Computed values

When Pt substituting for Cd in chalcopyrite CdGeP2 [I-42d] (1 in 10) is calculated with r²SCAN (remark: doubtful), the calculated widest gap near the Fermi level is 0.476 eV. In the lab, undoped CdGeP2 (I-42d) shows a band gap of 1.8 eV (0 K).
When a neutral interstitial Li atom in OsFrF6 [R-3] (relative to the pure elements, supercell of 24 atoms) is calculated with GGA-PBEsol (remark: doubtful), the defect formation energy is -2.4 eV.
When InK4Br5(001) [I4/m] (13.1 Å slab) is calculated with r²SCAN, the ionization potential is 5.1 eV.
We ran r²SCAN on InRh2Nb2Sb [I-42d] (remark: doubtful) and found that its mean electron mass is 0.25 electron masses.
When a sheet of MgV2O2F8 [C2/m] (1 layer) is calculated with LDA, the electron affinity is 6.6 eV.
When Co7Ti5(10-10) [P-3m1] (8.2 Å slab) is calculated with GGA-PBEsol, the surface energy is 2.8 J/m².
When a neutral Zr vacancy (next to 6 N) in NbZr4CN4 [R-3m] (cell size N_atoms = 30) is calculated with optPBE-vdW, the density of states within about 0.4 eV of the Fermi level is 0.270 states/eV per atom.
When Pb at the Na position (site 3 of 3) in InNa3Cl6 [R3] (1 out of 9) is calculated with PBEsol+D3(BJ) (remark: doubtful: it includes the strain energy of another functional's geometry), the substitution energy is 2.9 eV.
We ran EAM (force field) on Cu9Ag(101) [P4/mmm] (10.2 Å slab) and found that its surface energy is 1.4 J/m².
When neutral Pt on the Zn site (5-fold site) in Zn9Pt2Y3 [C2/m] (relative to the pure elements, supercell of 28 atoms) is calculated with GGA-PBEsol (remark: doubtful: it relaxed to a cell whose proportions differ from the given one's by over 8%), the defect formation energy is -1.0 eV.
When the (100) surface of BaNiSi [P4/nmm] (12.0 Å film) is calculated with rMS-RPBEl, the work function is 2.5 eV.
We ran r²SCAN+SOC on Pd3Ta(100) [Pmmn] (6.8 Å slab) and found that its work function is 4.8 eV.
When Fe at the Ga position in GaAuHf4N2 [P-6m2] (1 out of 4) is calculated with r²SCAN, the density of states within about 0.4 eV of the Fermi level is 0.377 states/eV per atom, the spin polarisation near the Fermi level is 1.53 %, the net spin moment of the cell is 2.926 μB and the largest spin moment on one atom is 3.046 μB.
We ran HSE06 on Cu4Ag [C2/m] (remark: doubtful: it includes the strain energy of another functional's geometry) and found that its energy of formation is 0.1 eV per atom.
When NiCu2Si [I-4m2] is calculated with GGA-PBEsol, the elastic Debye temperature is 400.4 K.
We ran PET-OMAD-S (machine-learned potential) on HfW2TiO8 [Imm2] and found that its shear modulus (Hill average) is 88.53 GPa, its Young's modulus (Hill average) is 236.8 GPa, its Poisson's ratio (Hill average) is 0.338, its longitudinal speed of sound in a polycrystal is 6.390 km/s, its transverse speed of sound in a polycrystal is 3.165 km/s and its elastic Debye temperature is 471.2 K.
We ran HSE06 on HfTlS2Cl [P2_1/m] and found that its calculated smallest direct gap is 2.263 eV.
When MoKCs2Br3Cl3 [Fmm2] is calculated with LDA (remark: doubtful), the hole mass (harmonic mean over directions) is 2.957 m_e.
When a neutral O vacancy (site 2 of 2) in BiZn2ScO6 [R3] (cell size N_atoms = 40) is calculated with r²SCAN, the mean outward shift of the defect site's first shell of neighbours is 0.131 Å and the largest shift of a host atom is 0.355 Å.
We ran r²SCAN on Sn2TlAl3La3 [Cm] and found that its volume is 27 Å³ per atom.
We ran GGA-PBEsol on CaPbCu2As2F2 [Imma] and found that its energy of formation is -1.3 eV per atom.
When Ni4CaSi2 [I4/mcm] is calculated with PET-OMat-S (machine-learned potential), the energy of formation is -0.5 eV per atom.
When Hf at the Zr position (8-fold site) in Pb3Zr5Te [P6_3/mcm] (1 out of 20) is calculated with r²SCAN, the substitution energy is 0.5 eV.
We ran r²SCAN on Te at the Br position (site 2 of 2) in SnSrK2Br6 [R3] (Te doping level: 8.33%) and found that its net spin moment of the cell is 1 μB and its largest spin moment on one atom is 0.272 μB.
We ran r²SCAN on a neutral Cr vacancy in RuCr2 [Fd-3m] (cell size N_atoms = 24) and found that its density of states within about 0.4 eV of the Fermi level is 0.918 states/eV per atom.
When MoTi(010) [Pmmn] (4.4 Å slab) is calculated with r²SCAN, the mean distance to the nearest neighbour is 2.527 Å, the distance between the film's outermost nuclei is 2.130 Å and the shortest distance between two atoms is 2.427 Å.
When CrMo4Ta3(110) [P4/mmm] (11.1 Å slab) is calculated with GGA-PBEsol, the work function is 4.7 eV.
We ran r²SCAN on a (100) film of Fe2CoPdNi2 (about 11 Å thick (on the ordered crystal's own axes), with Ir for the outermost Ni) and found that its density of states within about 0.2 eV of the Fermi level is 0.699 states/eV per atom, its spin polarisation near the Fermi level is -50.98 % and its largest spin moment on one atom is 3.227 μB.
We ran GGA-PBEsol on the (010) surface of KBr2 [C2/m] (4.9 Å film) and found that its mean distance to the nearest neighbour is 2.851 Å, its distance between the film's outermost nuclei is 3.482 Å and its shortest distance between two atoms is 2.555 Å.
When Y2Sb(001) [P4/nmm] (8.4 Å slab) is calculated with LDA, the work function is 3.0 eV.
We ran HSEsol on the (101) surface of WRh3Al2 [P4/mmm] (11.0 Å film) (remark: doubtful: it includes the strain energy of another functional's geometry) and found that its surface energy is 2.9 J/m².
When a neutral vanadium vacancy (site 2 of 6) in V16SiC4 [C2/m] (relative to the pure elements, supercell of 42 atoms) is calculated with HSE06 (remark: doubtful: it includes the strain energy of another functional's geometry), the defect formation energy is 4.9 eV.